Calculated properties

- amorphous In-Ga-Zn oxide (In:Ga:Zn = 4:1:1), O atom (neighbours Ga at 1.87 Å (which has 5 O), In at 2.10 Å (6 O), In at 2.10 Å (5 O); 2.39 Å from the defect) at an O vacancy (charge +2; the missing O was bonded to 3 In and 1 Zn; nearest metals In at 2.4 Å, In at 2.4 Å, In at 2.5 Å, Zn at 2.5 Å and Zn at 3.2 Å): r2SCAN ΔSCF (remark: not checked against measurements; a learned potential made the glass; without the cell's charged background, about 0.2 eV higher per unit of positive charge) ΔBE(O 1s) relative to the O mean in the defect-free film 0.59 eV